DFT results

| Formula | Symmetry | System | Theory | Result |
|---|---|---|---|---|
| AlSb | F-43m | Sr on Al's site | r²SCAN+rVV10 | Bader charge on Sr for defect charge state q = +1 1.38 e; Bader charge on Sr for defect charge state q = -1 1.37 e |
| Al3 N4 Y1 | #8 | strontium-for-aluminum substitution, ordered alloy, Wyckoff position 2a, coordinated by 4 N at an average distance of 1.96 Å | DFT-r2SCAN | Bader charge on Sr for defect charge state q = -1 1.42 e |